Computed values

LDA gives Pb(Bi) in BiTlF₆ (R3̄) (1 in every 4 substituted) a net spin moment of the cell of 0.982 μB and a largest spin moment on one atom of 0.253 μB. HSE06 predicts that Tl(Hg) (next to 3 Se and 1 Te) in HgZnSeTe (R3m) (1 in every 8 substituted) has a calculated gap between filled and empty levels of 0.000 eV.